Computed values

| Crystal | Space group | Case | Method | Remark | Result | experimental value |
|---|---|---|---|---|---|---|
| InBN2 | P-4m2, No. 115 | - | MS2 | - | calculated band gap Eg 0.86 eV | - |
| CaMn2NAs | Cmcm, No. 63 | - | PET-OMat-S (machine-learned potential) | not the ground state | average volume per atom 14.0 Å3/atom | - |
| In4AsPSb2 | Cm | - | SevenNet-l3i5 (machine-learned potential) | - | E_form -0.17 eV atom⁻¹ | - |
| CaAs2S4 | R-3m, No. 166 | - | BEEF-vdW | - | average volume per atom 22.8 Å3/atom | - |
| ZrCoNiZn | F-43m | +1% uniaxial strain along [111] | PET-OMat-S (machine-learned potential) | without LO-TO splitting | highest phonon wavenumber at q = 0 (without LO–TO splitting) 221 cm-1 | - |
| Cu2ZnSiSe2Te2 | Fmm2, No. 42 | uniaxially strained by +2% along [001], zero transverse strain | PET-OMAD-S (machine-learned potential) | - | lowest zone-center optical phonon frequency (negative if imaginary) 58.09 cm-1 | - |
| LiMn2GaO4 | I-42m | - | DFT (r2SCAN) | not the ground state | average volume per atom 12.1 Å3/atom | - |
| KBa2BiO5 | Immm | -2% biaxial strain in the (010) plane | MACE-MPA-0 (machine-learned potential) | - | average volume per atom 19.4 Å3/atom | - |
| HfPbGe2O8 | P2/m | - | DFT (r2SCAN) | - | E_form -2.00 eV atom⁻¹ | - |
| SiSe2 | I-42d, No. 122 | biaxially strained by +3.6% in the (001) plane, cell otherwise fixed | hybrid DFT (HSE06) | - | calculated band gap Eg 3.54 eV | unstrained SiSe2 (phase not stated): band gap 2.4 eV |
| CaCo2Si2 (calcium cobalt silicide) | I4/mmm, No. 139 | +2% uniaxial deformation along [110] | BEEF-vdW | - | average volume per atom 15.2 Å3/atom | - |
| half-Heusler TiCoAs | F-43m | at 4 GPa | DFT (r2SCAN) | - | lowest zone-center optical phonon frequency (negative if imaginary) 265.0 cm-1; orientation-averaged phonon thermal conductivity at 300 K 37.75 W/(m·K); direction-averaged lattice contribution to the thermal conductivity at 300 K with every element isotopically pure 38.80 W/(m·K) | - |
| InAl3P2Sb2 | Amm2, No. 38 | - | DFT (PBEsol) | - | shear modulus (VRH average) 32.10 GPa; E_VRH 82.38 GPa; frequency of the highest optical mode at Γ in the computed cell 373.6 cm-1; Poisson's ratio (Hill) 0.283; theoretical Vickers hardness (Hv, empirical model) 4.848 GPa; aggregate compressional wave velocity VP 5.124 km s⁻¹ | - |
| Zr2AlSb3 (zirconium aluminum antimonide) | P-4m2, No. 115 | - | optB88-vdW | - | D(E) averaged from about 0.2 eV below to about 0.2 eV above EF 0.388 states/eV per atom | - |
| Ni-Ga compound Ni2Ga | I4/mcm, No. 140 | at 8 GPa | DFT-LDA | - | average volume per atom 11.1 Å3/atom | - |
| α-GeTe | - | - | DFT (r2SCAN) | - | a 4.187 Å; length of lattice vector c 11.06 Å; crystallographic density Dx 5.941 g/cm³; average nearest-neighbour interatomic distance 2.814 Å; minimum distance from Te to its nearest neighbors 2.814 Å; d_max from Te to its first coordination shell 3.299 Å | a = 4.156, c = 10.663 Å (rhombohedral, hexagonal axes), density 6.14 g/cm³ |